Simulation summary

When Ga3P2As [I-4m2] is calculated with MACE-MPA-0 (machine-learned potential), the ΔHf is -0.4 eV/atom. When NbSeS [R3m] (4 + 4 superlattice) is calculated with rVV10, the volume per atom is 21 Å³ per atom. We ran r²SCAN on MgPb2SnSe2S2 [Cm] (1:1 superlattice) and found that its hole effective mass (harmonic mean over directions) is 0.233 m₀. We ran GGA-PBEsol on La2CoNiCu2Si4 [P4mm] (1:1 superlattice) and found that its N(E) within ~0.4 eV of EF is 0.546 states/eV per atom. When FePd5 [Cmmm] is calculated with EAM (force field), the bulk elastic modulus is 198 GPa. We ran HSE on Ba2Sr2AgAuO4F2 [Cm] (2:2 superlattice) and found that its volume per atom is 21 Å³ per atom. We ran r²SCAN on ordered ZnS0.5Se0.5 [I-42d] and found that its electron effective mass is 0.16 m₀. Measurements on CuAlS2 (I-42d) find a band gap of 3.6 eV (direct). We ran PBEsol+D3(BJ) on chalcopyrite CuAlS2 and found that its calculated VBM–CBM gap is 1.9 eV.